DFT results

- amorphous SiO2 with 4.1 OH per nm², etch step (*O)SiF3 + HCOOH(g) → *OH + SiF3(OCHO)(g) (HCOOH breaking the last Si-O back bond; once the site has reacted with 2 HF), at the Si that starts bonded to F at 1.56, F at 1.57, F at 1.57 and O at 1.60 Å, whose 1.60 Å bond breaks, 1.45 nm² cell: r2SCAN+rVV10 (remark: one patch of a glass that a learned potential made; one site of one small amorphous model; the surface is metastable, as it has a lower form) theoretical thin-slab energy gap before the reaction step, taking surface states into account 6.43 eV, theoretical thin-slab band gap including surface states after the reaction step and removal of any gaseous product 6.39 eV
- Si(111), with one F on each top Si atom, etch step (*Si)3SiF + H2O(g) → (*Si)2SiF(OH) + *SiH (H2O breaking the Si-Si back bond), 1.15 nm² cell: HSE06-D3(BJ)//r2SCAN+rVV10 (remark: its k-points omit Γ, so the gap may be too wide) theoretical thin-slab energy gap before the reaction step, taking surface states into account 1.74 eV, HOMO level of the slab before the etch step (E_vac = 0) -7.18 eV, energy of the lowest unoccupied state of the initial slab, referenced to vacuum -5.44 eV, theoretical band gap of the thin slab at the transition state, including surface states 1.73 eV, theoretical thin-slab band gap including surface states with the products adsorbed 1.73 eV